## TaWB₂ [Amm2]
r2SCAN meta-GGA results
volume per atom: 10.8 Å³/atom

## V₂P₃O₁₀ [P2₁/m]
r2SCAN+rVV10 results
elongation of the Wulff shape: 1.07
equilibrium morphology flatness: 1.06
surface area fraction of the dominant form on the equilibrium crystal shape: 23 %
area-weighted mean surface energy from the Wulff construction: 1.13 J m⁻²
formation energy at a particle size of 5 nm: -2.378 eV atom⁻¹
sphericity of the Wulff shape: 0.943

## Nb7Fe6 [R-3m], (0001) surface
r2SCAN meta-GGA results
COOH adsorption energy (r2SCAN): -2.83 eV
HCOO adsorption energy (r2SCAN): -3.95 eV
adsorption energy of COOH relative to that of HCOO at the r²SCAN level: 1.119 eV

## UWC₂ [Pnma]
r2SCAN+rVV10 results
largest site-resolved magnetic moment: 0.97 Bohr magnetons
saturation magnetisation μ_0M_s: 0.00 T
spin polarization ratio at the Fermi energy (absolute value): 0.00 %
E(lowest non-FM order) − E(FM): -6 meV per magnetic atom

## Y8NbV7O32 [I-4]
B3LYP results
volume per atom: 12.2 Å³/atom

## Sr₄Ti₄O₁₁ [Amm2]
r2SCAN meta-GGA results
rigidity modulus: 93 GPa
Young's modulus E: 234 GPa

## Zn2Sn2BiP3 [C2]
r2SCAN+rVV10 results
calculated density: 5.60 g/cm^3
signed distance to the hull of all other phases (positive above): 71 meV/atom
cohesive energy per atom: 3.06 eV atom⁻¹

## ZnTaO₃ [P1̄]
HSE06 hybrid DFT results
calculated Eg: 1.22 eV

## Hg₈Cd₇PdO₁₆ [C2/m]
DFT (PBEsol) results
rigidity modulus: 15 GPa
Young's modulus E: 40 GPa

## Ti₄As₃ [I4̄3d]
DFT (PBEsol) results
volume per atom: 15.6 Å³/atom

## Sc₃ZrO (001) surface [P4/mmm]
r2SCAN meta-GGA results
surface energy per unit area: 1.19 J m⁻²

## Sc₄PdTe [P2₁/m]
r2SCAN meta-GGA results
bulk modulus: 80 GPa

## Y₂C₂Te [C2/c]
HSE06 hybrid DFT results
calculated Eg: 0.00 eV

## ordered Ta₀.₂₅Nb₀.₇₅Te₂ [P6̄m2]
r2SCAN+rVV10 results
elongation of the Wulff shape: 1
equilibrium morphology flatness: 3.43

## Y₅SnS₄ [I4/m]
r2SCAN+rVV10 results
volume per atom: 22.8 Å³/atom

## AgZnGaTe₃ (100) surface [C222₁]
r2SCAN meta-GGA results
surface energy per unit area: 0.35 J m⁻²